First-principles data

r²SCAN+rVV10 predicts that NpInCuSe3 (#63) has a 5f-projected electron count per Np site in the occupied bands of 4.0, a centre of gravity of the occupied Np 5f states with respect to the top of the valence band of -1.21 eV, a 4p-projected electron count per Se site in the occupied bands of 4.5 and a centre of gravity of the occupied Se 4p states with respect to the top of the valence band of -2.96 eV.

r2SCAN gives Cr2AlNa3S6 (#12) a 3p-projected electron count per Al site in the occupied bands of 1.7, a 3d-projected electron count per Cr site in the occupied bands of 4.7, a centre of gravity of the occupied Cr 3d states with respect to the top of the valence band of -1.77 eV, a 3p-projected electron count per S site in the occupied bands of 4.9 and a centre of gravity of the occupied S 3p states with respect to the top of the valence band of -2.40 eV.

r2SCAN predicts that Cu4SrGe2 (#65) has a 3d-projected electron count per Cu site in the occupied bands of 9.8, an occupied Cu 3d band centre relative to EF of -3.14 eV, a 4s-projected electron count per Ge site in the occupied bands of 1.6, an occupied Ge 4s band centre relative to EF of -8.76 eV, a 4p-projected electron count per Ge site in the occupied bands of 3.5 and an occupied Ge 4p band centre relative to EF of -3.03 eV.

r²SCAN+rVV10 predicts that C14H20N2S2 (#14) has a 3p-projected electron count per S site in the occupied bands of 3.8 and a centre of gravity of the occupied S 3p states with respect to the top of the valence band of -3.67 eV.

r²SCAN+U gives VAsO2Cl (P21/m) a 2p-projected electron count per O site in the occupied bands of 4.8, a centre of gravity of the occupied O 2p states with respect to the top of the valence band of -4.77 eV, a 3p-projected electron count per Cl site in the occupied bands of 5.5 and a centre of gravity of the occupied Cl 3p states with respect to the top of the valence band of -4.34 eV.

r2SCAN gives ScSr2HO3 (#129) a 3d-projected electron count per Sc site in the occupied bands of 1.3, a centre of gravity of the occupied Sc 3d states with respect to the top of the valence band of -2.12 eV, a 2p-projected electron count per O site in the occupied bands of 5.2, a centre of gravity of the occupied O 2p states with respect to the top of the valence band of -1.57 eV, a 1s-projected electron count per H site in the occupied bands of 1.6 and a centre of gravity of the occupied H 1s states with respect to the top of the valence band of -1.06 eV.

r2SCAN predicts that ScGa2Al6 (C2/m) has a 3d-projected electron count per Sc site in the occupied bands of 2.1, an occupied Sc 3d band centre relative to EF of -1.99 eV, a 4s-projected electron count per Ga site in the occupied bands of 1.2, an occupied Ga 4s band centre relative to EF of -5.98 eV, a 4p-projected electron count per Ga site in the occupied bands of 2.1 and an occupied Ga 4p band centre relative to EF of -3.80 eV.

r2SCAN gives VPdO4 (#109) a 4d-projected electron count per Pd site in the occupied bands of 7.9, an occupied Pd 4d band centre relative to EF of -4.73 eV, a 3d-projected electron count per V site in the occupied bands of 2.9, an occupied V 3d band centre relative to EF of -3.90 eV, a 2p-projected electron count per O site in the occupied bands of 4.8 and an occupied O 2p band centre relative to EF of -4.40 eV.

r2SCAN predicts that La3Pd2In9 (Immm) has a 5d-projected electron count per La site in the occupied bands of 2.1, an occupied La 5d band centre relative to EF of -2.11 eV, a 4f-projected electron count per La site in the occupied bands of 0.1, an occupied La 4f band centre relative to EF of -1.57 eV, a 4d-projected electron count per Pd site in the occupied bands of 9.3 and an occupied Pd 4d band centre relative to EF of -3.06 eV.

r²SCAN+U gives NbNpO4 (#15) a 2p-projected electron count per O site in the occupied bands of 4.8 and a centre of gravity of the occupied O 2p states with respect to the top of the valence band of -4.91 eV.

r2SCAN gives ZnNa2KF5 (#71) a 3p-projected electron count per K site in the occupied bands of 6.0, a centre of gravity of the occupied K 3p states with respect to the top of the valence band of -11.14 eV, a 3d-projected electron count per Zn site in the occupied bands of 10, a centre of gravity of the occupied Zn 3d states with respect to the top of the valence band of -3.05 eV, a 2p-projected electron count per F site in the occupied bands of 5.8 and a centre of gravity of the occupied F 2p states with respect to the top of the valence band of -2.37 eV.

r²SCAN+rVV10 predicts that Ba2Ag3BiSb4 (P-4m2) has a 6p-projected electron count per Bi site in the occupied bands of 3.2, an occupied Bi 6p band centre relative to EF of -4.02 eV, a 5s-projected electron count per Sb site in the occupied bands of 1.8, an occupied Sb 5s band centre relative to EF of -9.42 eV, a 5p-projected electron count per Sb site in the occupied bands of 4.0 and an occupied Sb 5p band centre relative to EF of -2.86 eV.

r2SCAN predicts that Zr2Ga2Al (Fdd2) has a 4d-projected electron count per Zr site in the occupied bands of 3.1, an occupied Zr 4d band centre relative to EF of -1.62 eV, a 4s-projected electron count per Ga site in the occupied bands of 1.0, an occupied Ga 4s band centre relative to EF of -6.70 eV, a 4p-projected electron count per Ga site in the occupied bands of 2.3 and an occupied Ga 4p band centre relative to EF of -2.90 eV.

r²SCAN+U gives CrRhTaO6 (P42nm) a 3d-projected electron count per Cr site in the occupied bands of 4.0, an occupied Cr 3d band centre relative to EF of -2.96 eV, a 4d-projected electron count per Rh site in the occupied bands of 7.0, an occupied Rh 4d band centre relative to EF of -3.29 eV, a 5d-projected electron count per Ta site in the occupied bands of 2.3 and an occupied Ta 5d band centre relative to EF of -5.21 eV.

r2SCAN gives Zn3Fe5 (#65) a 3d-projected electron count per Fe site in the occupied bands of 6.8, an occupied Fe 3d band centre relative to EF of -2.62 eV, a 3d-projected electron count per Zn site in the occupied bands of 9.9 and an occupied Zn 3d band centre relative to EF of -7.60 eV.

r2SCAN predicts that CuNi3Ca4 (#25) has a 3d-projected electron count per Ni site in the occupied bands of 9.1, an occupied Ni 3d band centre relative to EF of -1.55 eV, a 3d-projected electron count per Cu site in the occupied bands of 9.8 and an occupied Cu 3d band centre relative to EF of -3.17 eV.

r²SCAN+rVV10 gives ordered Hf0.5Ti0.5S3 (#6) a 5d-projected electron count per Hf site in the occupied bands of 2.8, a 3d-projected electron count per Ti site in the occupied bands of 2.7, a centre of gravity of the occupied Ti 3d states with respect to the top of the valence band of -2.46 eV, a 3p-projected electron count per S site in the occupied bands of 4.4 and a centre of gravity of the occupied S 3p states with respect to the top of the valence band of -3.14 eV.

r²SCAN+rVV10 predicts that C17H18O3S (#2) has a 2p-projected electron count per C site in the occupied bands of 2.8, a centre of gravity of the occupied C 2p states with respect to the top of the valence band of -4.64 eV, a 1s-projected electron count per H site in the occupied bands of 0.7, a centre of gravity of the occupied H 1s states with respect to the top of the valence band of -5.66 eV, a 2p-projected electron count per O site in the occupied bands of 4.5 and a centre of gravity of the occupied O 2p states with respect to the top of the valence band of -3.53 eV.

r²SCAN+rVV10 gives AuAgRb2Cl6 (#139) a 4p-projected electron count per Rb site in the occupied bands of 6.0, a centre of gravity of the occupied Rb 4p states with respect to the top of the valence band of -10.12 eV, a 4d-projected electron count per Ag site in the occupied bands of 9.7, a centre of gravity of the occupied Ag 4d states with respect to the top of the valence band of -3.27 eV, a 5d-projected electron count per Au site in the occupied bands of 9.1 and a centre of gravity of the occupied Au 5d states with respect to the top of the valence band of -4.28 eV.

r2SCAN predicts that LaMg2InGe (I4mm) has a 5d-projected electron count per La site in the occupied bands of 2.3, an occupied La 5d band centre relative to EF of -1.99 eV, a 4f-projected electron count per La site in the occupied bands of 0.1, an occupied La 4f band centre relative to EF of -1.46 eV, a 5s-projected electron count per In site in the occupied bands of 1.3 and an occupied In 5s band centre relative to EF of -5.95 eV.

r2SCAN predicts that Pd3NiTiZrHfAs4 (#6) has a 5d-projected electron count per Hf site in the occupied bands of 3.1, an occupied Hf 5d band centre relative to EF of -3.25 eV, a 4d-projected electron count per Zr site in the occupied bands of 3.0, an occupied Zr 4d band centre relative to EF of -3.01 eV, a 3d-projected electron count per Ti site in the occupied bands of 2.9 and an occupied Ti 3d band centre relative to EF of -2.24 eV.

r2SCAN gives In2AuPd3Ca2 (#156) a 4d-projected electron count per Pd site in the occupied bands of 9.5, an occupied Pd 4d band centre relative to EF of -2.85 eV, a 5d-projected electron count per Au site in the occupied bands of 9.7, an occupied Au 5d band centre relative to EF of -4.83 eV, a 5s-projected electron count per In site in the occupied bands of 1.4 and an occupied In 5s band centre relative to EF of -5.67 eV.

r2SCAN gives Al3Cu2FeTi3 (#189) a 3d-projected electron count per Ti site in the occupied bands of 3.0, an occupied Ti 3d band centre relative to EF of -1.86 eV, a 3d-projected electron count per Fe site in the occupied bands of 7.0, an occupied Fe 3d band centre relative to EF of -2.23 eV, a 3d-projected electron count per Cu site in the occupied bands of 9.7 and an occupied Cu 3d band centre relative to EF of -3.45 eV.

r2SCAN predicts that Cr3InMn2Se8 (#166) has a 3d-projected electron count per Mn site in the occupied bands of 5.3, a centre of gravity of the occupied Mn 3d states with respect to the top of the valence band of -3.34 eV, a 5s-projected electron count per In site in the occupied bands of 1.0, a centre of gravity of the occupied In 5s states with respect to the top of the valence band of -6.42 eV, a 5p-projected electron count per In site in the occupied bands of 1.6 and a 3d-projected electron count per Cr site in the occupied bands of 4.7.

r2SCAN predicts that Ag6RaSe4 (#139) has a 4d-projected electron count per Ag site in the occupied bands of 9.9, an occupied Ag 4d band centre relative to EF of -3.97 eV, a 4p-projected electron count per Se site in the occupied bands of 5.0 and an occupied Se 4p band centre relative to EF of -3.09 eV.

r2SCAN gives Rh6MnNb (#123) a 4d-projected electron count per Nb site in the occupied bands of 4.0, an occupied Nb 4d band centre relative to EF of -3.16 eV, a 3d-projected electron count per Mn site in the occupied bands of 5.5, an occupied Mn 3d band centre relative to EF of -2.82 eV, a 4d-projected electron count per Rh site in the occupied bands of 8.2 and an occupied Rh 4d band centre relative to EF of -2.84 eV.

r²SCAN+rVV10 predicts that La3GaN (Pm-3m) has a 5d-projected electron count per La site in the occupied bands of 1.8, an occupied La 5d band centre relative to EF of -1.68 eV, a 4f-projected electron count per La site in the occupied bands of 0.2, an occupied La 4f band centre relative to EF of -1.92 eV, a 4s-projected electron count per Ga site in the occupied bands of 1.3 and an occupied Ga 4s band centre relative to EF of -5.53 eV.

r2SCAN predicts that IrTiBaO6 (#149) has a 5p-projected electron count per Ba site in the occupied bands of 5.9, a centre of gravity of the occupied Ba 5p states with respect to the top of the valence band of -10.77 eV, a 3d-projected electron count per Ti site in the occupied bands of 1.9, a centre of gravity of the occupied Ti 3d states with respect to the top of the valence band of -3.54 eV, a 5d-projected electron count per Ir site in the occupied bands of 6.0 and a centre of gravity of the occupied Ir 5d states with respect to the top of the valence band of -5.01 eV.

r2SCAN gives Sn3Pd3Mg2 (#193) a 4d-projected electron count per Pd site in the occupied bands of 9.4, an occupied Pd 4d band centre relative to EF of -3.66 eV, a 5s-projected electron count per Sn site in the occupied bands of 1.6, an occupied Sn 5s band centre relative to EF of -7.35 eV, a 5p-projected electron count per Sn site in the occupied bands of 2.8 and an occupied Sn 5p band centre relative to EF of -3.32 eV.

r²SCAN+rVV10 gives Ba4GeBr3 (#13) a 4p-projected electron count per Br site in the occupied bands of 5.8 and an occupied Br 4p band centre relative to EF of -6.13 eV.

r2SCAN predicts that CrRh2Ge (#139) has a 4p-projected electron count per Ge site in the occupied bands of 2.8 and an occupied Ge 4p band centre relative to EF of -4.57 eV.

r2SCAN predicts that ZnIn3Sn (P21/c) has a 5s-projected electron count per Sn site in the occupied bands of 1.5, an occupied Sn 5s band centre relative to EF of -6.79 eV, a 5p-projected electron count per Sn site in the occupied bands of 2.5 and an occupied Sn 5p band centre relative to EF of -3.01 eV.